cubic Nb-Fe-Rh-Ga compound NbFeRhGa [F-43m, no. 216] / DFT (r2SCAN) / volume 14.2 Å³ per atom
orthorhombic strontium iridium silicide (Sr2Ir5Si4) [Fmmm, no. 69] / DFT (r2SCAN) / mean Bader basin volume (Sr) 17.3 Å³ / mean Bader basin volume (Ir) 23.4 Å³ / mean Bader basin volume (Si) 11.6 Å³